Calculated properties

Formula, Symmetry, Case, Functional, Volume per atom [Å³ per atom]
SiGe3O8, C2, +1% uniaxial strain along [010], PBEsol, 14.8
In2GaAl2P5, Cm, -1% biaxial strain in the (001) plane, GFN1-xTB (tight binding), 23.1